First-principles data

Calculations on monoclinic Tl3Np2VSe6 (C2/m, no. 12) with r2SCAN+rVV10 yield a sizes of spin moments (with spin-orbit coupling, Np) of 3.32 μB, a sizes of spin moments (with spin-orbit coupling, V) of 2.43 μB and a net spin moment (with spin-orbit coupling) of 9.73 μB per formula unit. Calculations on TlMnNpS4 (P21/m) with r2SCAN meta-GGA yield a sizes of spin moments (with spin-orbit coupling, Mn) of 3.27 μB, a sizes of spin moments (with spin-orbit coupling, Np) of 3.11 μB and a net spin moment (with spin-orbit coupling) of 6.88 μB per formula unit. With r2SCAN meta-GGA, we obtain for orthorhombic WFe14Ge (Cmmm, no. 65) a sizes of spin moments (with spin-orbit coupling, W) of 0.53 μB and a net spin moment (with spin-orbit coupling) of 34.94 μB per formula unit. With r2SCAN+rVV10, we obtain for monoclinic KCa2PuBr8 (P2/m, no. 10) a sizes of spin moments (with spin-orbit coupling, Pu) of 4.64 μB and a net spin moment (with spin-orbit coupling) of 4.86 μB per formula unit. With r2SCAN+U, we obtain for rhombohedral Rb2TlNi3F12 (R-3m, no. 166) a sizes of spin moments (with spin-orbit coupling, Ni) of 1.53 μB. With r2SCAN meta-GGA, we obtain for rhombohedral Li3Np3RuS8 (R-3m, no. 166) a sizes of spin moments (with spin-orbit coupling, Np) of 3.19 μB, a sizes of spin moments (with spin-orbit coupling, Ru) of 0.54 μB and a net spin moment (with spin-orbit coupling) of 9.63 μB per formula unit. Calculations on monoclinic CsLiPuO3 (P21/m, no. 11) with r2SCAN+U yield a sizes of spin moments (with spin-orbit coupling, Pu) of 3.34 μB and a net spin moment (with spin-orbit coupling) of 3.86 μB per formula unit. With r2SCAN+rVV10, we obtain for rhombohedral Rb4BiNp3Te8 (R-3m, no. 166) a sizes of spin moments (with spin-orbit coupling, Np) of 3.71 μB and a net spin moment (with spin-orbit coupling) of 3.88 μB per formula unit.